Calculated properties

When the splitting of the Ge–N bond of GeF3-NHGe(OH)3 (a molecular model of the oxidised surface of germanium nitride) on reaction with HF in water (microsolvated by 3 extra waters, 1 mol/L etchant, associative route) is calculated with ωB97M-V/SMD//B3LYP-D4 (remark: this method missed its lab check; in ωB97M-V/SMD it lies below a neighboring minimum, so is no barrier from that side), the Gibbs energy of the second transition state relative to the separated reactants (H transfer, 25 °C) is 9.0 kJ/mol and the Gibbs energy of the third transition state relative to the separated reactants (2 H transfers, 25 °C) is 11.6 kJ/mol.